Crystal	Symmetry	Functional	Result
In7Te10	R32	r²SCAN with spin-orbit coupling	CB-edge spin splitting Δc from r2SCAN 6 meV; CBM k-linear spin-splitting strength (r2SCAN+SOC) 0.31 eV Å; Rashba character of the spin texture around the conduction band minimum in r²SCAN 0.00 %; fraction of the CBM spin texture along a single axis (r2SCAN) 100 %; overall weight of one spin axis in the CB-edge spin texture with the r2SCAN meta-GGA 100 %; ΔE_valley (VBM, r2SCAN) 0.000 meV
AgCdAlTe3	I-42d	r²SCAN with spin-orbit coupling	CB-edge spin splitting Δc from r2SCAN 0.000 meV; CBM k-linear spin-splitting strength (r2SCAN+SOC) 0.03 eV Å; Rashba character of the spin texture around the conduction band minimum in r²SCAN 0.00 %; ΔE_valley (VBM, r2SCAN) 0.000 meV
Sb2TeSe2	R3m	r²SCAN with spin-orbit coupling	CB-edge spin splitting Δc from r2SCAN 351 meV; ΔE_valley (VBM, r2SCAN) 0.000 meV
Hg3TeS2	C2	r²SCAN with spin-orbit coupling	CB-edge spin splitting Δc from r2SCAN 67 meV; CBM k-linear spin-splitting strength (r2SCAN+SOC) 0.63 eV Å; Rashba character of the spin texture around the conduction band minimum in r²SCAN 82 %; fraction of the CBM spin texture along a single axis (r2SCAN) 77 %; overall weight of one spin axis in the CB-edge spin texture with the r2SCAN meta-GGA 76 %; ΔE_valley (VBM, r2SCAN) 0.000 meV
Ga7Te10	R32	r²SCAN with spin-orbit coupling	CB-edge spin splitting Δc from r2SCAN 31 meV; CBM k-linear spin-splitting strength (r2SCAN+SOC) 0.39 eV Å; Rashba character of the spin texture around the conduction band minimum in r²SCAN 3 %; fraction of the CBM spin texture along a single axis (r2SCAN) 75 %; overall weight of one spin axis in the CB-edge spin texture with the r2SCAN meta-GGA 36 %; ΔE_valley (VBM, r2SCAN) 0.000 meV
YBiSe3	R3m	r²SCAN with spin-orbit coupling	CB-edge spin splitting Δc from r2SCAN 271 meV; CBM k-linear spin-splitting strength (r2SCAN+SOC) 2.74 eV Å; Rashba character of the spin texture around the conduction band minimum in r²SCAN 100 %; fraction of the CBM spin texture along a single axis (r2SCAN) 50 %; overall weight of one spin axis in the CB-edge spin texture with the r2SCAN meta-GGA 50 %; ΔE_valley (VBM, r2SCAN) 0.000 meV
Pb2BrClF2	P4mm	r²SCAN with spin-orbit coupling	CB-edge spin splitting Δc from r2SCAN 0.000 meV; CBM k-linear spin-splitting strength (r2SCAN+SOC) 0.02 eV Å; Rashba character of the spin texture around the conduction band minimum in r²SCAN 0.00 %; ΔE_valley (VBM, r2SCAN) 0.000 meV